Computed values

BaFeCm₂S₅ (I4cm, #108)
functional: r²SCAN
Fe magnetic moment: -3.18 μB
local magnetic moment on Cm: 6.66 μB

K₃Cr₂NpS₆ (potassium chromium neptunium sulfide) (C2/m, #12)
functional: r²SCAN
Cr magnetic moment: 2.97 μB
Np magnetic moment: 3.50 μB

BiU₂O₂ (bismuth uranium oxide) (I4/mmm, #139)
functional: r²SCAN
Bi magnetic moment: -0.19 μB
U magnetic moment: 2.06 μB
O magnetic moment: -0.05 μB

Na₃GdF₇ (sodium gadolinium fluoride) (P1, #1)
functional: r²SCAN
Gd magnetic moment: 6.83 μB

K₂MgPaS₄ (potassium magnesium protactinium sulfide) (P2/m, #10)
functional: r²SCAN+rVV10
Pa magnetic moment: 0.92 μB

CoRhTaO₆ (cobalt rhodium tantalum oxide) (P4₂nm, #102)
functional: r²SCAN+U
Co magnetic moment: 0.03 μB
Rh magnetic moment: 0.45 μB

Rb₂Cu₃CrF₁₂ (rubidium copper chromium fluoride) (C2/m, #12)
functional: r²SCAN+U
Cr magnetic moment: 2.33 μB

K₃Sc₂NpSe₆ (potassium scandium neptunium selenide) (C2/m, #12)
functional: r²SCAN+rVV10
Np magnetic moment: 3.69 μB

Fr₂YbAgF₆ (francium ytterbium silver fluoride) (Fm-3m, #225)
functional: r²SCAN
Yb magnetic moment: 0.94 μB

Cu₂AuF₈ (copper gold fluoride) (P-1, #2)
functional: r²SCAN+rVV10
Cu magnetic moment: 1.02 μB

AgMgPdF₆ (silver magnesium palladium fluoride) (C2/c, #15)
functional: r²SCAN
Pd magnetic moment: 0.66 μB

K₂CrF₈ (potassium chromium fluoride) (C2/m, #12)
functional: r²SCAN
Cr magnetic moment: 0.83 μB